First-principles data

When a random substitutional alloy of Lu$_2$Ru$_{0.5}$Ti$_{1.5}$O$_7$ (Fd$\bar{3}$m) is calculated with r2SCAN meta-GGA, the average Ru–O bond length is 1.99 Å and the average Ti–O bond length is 1.95 Å.
When AgPt$_4$Pd (P4/mmm) is calculated with r2SCAN with spin–orbit coupling, the orbital magnetic moment of palladium with spins along c is 0.007 Bohr magnetons.
We ran r2SCAN meta-GGA on SnGaAu$_2$Sr (I$\bar{4}$m2) and found that its EFG tensor eigenvalue V$_{zz}$ for Au is -9.95 ×10²¹ V/m² and its electric field gradient asymmetry η at the gold nucleus is 0.85.
When Fe$_2$Ca$_2$Si$_2$N (C2/m) is calculated with r2SCAN with spin–orbit coupling, the orbital moment of Fe with magnetisation in the [1 −0.07 0.23] direction is 0.051 Bohr magnetons and the orbital moment of Fe with magnetisation in the [−0.01 1 −0.06] direction is 0.033 Bohr magnetons.
We ran r2SCAN with HSE06 band edges on substitutional carbon on the zirconium site (CZr) in baddeleyite (zirconium(IV) oxide) (remark: further charges may be stable) and found that its transition level ε(+1/0) measured from the VBM is 0.93 eV, its transition level ε(+1/0) measured down from the CBM is 4.28 eV, its transition level ε(0/−2) measured from the VBM is 4.32 eV, its transition level ε(0/−2) measured down from the CBM is 0.88 eV, its transition level ε(−2/−3) measured from the VBM is 4.67 eV and its transition level ε(−2/−3) measured down from the CBM is 0.54 eV.
When Ga$_2$AgIr$_2$ (P4/mbm) is calculated with r2SCAN meta-GGA, the EFG tensor eigenvalue V$_{zz}$ for Ir is -17.9 ×10²¹ V/m², the electric field gradient asymmetry η at the iridium nucleus is 0.72, the Ir NQCC (absolute value) is 353 MHz and the position of the highest-frequency peak in the iridium NQR spectrum is 191 MHz.
When 197Au Mössbauer spectroscopy of Sn$_4$Au$_2$Ba (P4$_2$/mnm) is calculated with r2SCAN meta-GGA, the quadrupole splitting ΔE$_Q$ of Au is 0.58 mm/s, the EFG tensor eigenvalue V$_{zz}$ for Au is 5.41 ×10²¹ V/m² and the electric field gradient asymmetry η at the gold nucleus is 0.33.
We ran r2SCAN meta-GGA on 193Ir Mössbauer spectroscopy of Ga$_8$IrY$_2$ (P4/mmm) and found that its quadrupole splitting ΔE$_Q$ of Ir is 0.29 mm/s, its EFG tensor eigenvalue V$_{zz}$ for Ir is 1.90 ×10²¹ V/m² and its electric field gradient asymmetry η at the iridium nucleus is 0.00.